Calculated properties

a slab model of the tetragonal ZrO2 (101) surface (P42/nmc, free-standing, 6 cation layers) (1 Ta on Zr sites and 1 N on O sites per 45 Å² cell, outermost cation layer, unterminated, Miller indices referred to a 3.6 × 3.6 × 5.2 Å cell) was studied in r²SCAN on r²SCAN+rVV10 geometries (remark: the same calculation in r2SCAN+rVV10 missed its lab check), where its segregation energy relative to the film midplane, with E_seg < 0 meaning segregation is favourable equals -0.261 eV per Ta.